Computed values

Mo/N-terminated β-Mo$_{2}$N(001) with adsorbed MoN(CO)$_{2}$
functional: rev-vdW-DF2
remark: some starts fell apart, so it may be short-lived
Mo–O bond length in the adsorbate: 2.27 Å
longest C–O bond in the adsorbed species: 1.26 Å
Mo–N bond length in the adsorbate: 1.90 Å

Si-terminated hexagonal MoSi$_{2}$(10$\bar{1}$1) with adsorbed MoOI$_{2}$
functional: rev-vdW-DF2
Mo–O bond length in the adsorbate: 2.03 Å